Simulation summary

SrSmCuTe3 (strontium samarium copper telluride) (Cmcm, No. 63) by r2SCAN+rVV10 => effective mass of electrons 0.54 mₑ